First-principles data

Measurements on MoN (phase not stated) find a formation enthalpy of -17 kcal/mol. We ran PBE+D3(BJ) on delta-molybdenum mononitride [P63mc, no. 186] and found that its heat of formation is -0.51 eV per atom.
We ran r2SCAN meta-GGA on Ge5Si5Sn2 [P3m1, no. 156] (remark: doubtful: it includes the strain energy of another functional's geometry) and found that its heat of formation is 0.11 eV per atom.
When AlB2P3 [Cmcm, no. 63] is calculated with DFT-LDA (remark: doubtful: it includes the strain energy of another functional's geometry), the heat of formation is 0.14 eV per atom.
We ran DFT (PBE) on Er3GeNi2P [Pbcm, no. 57] and found that its heat of formation is -0.88 eV per atom.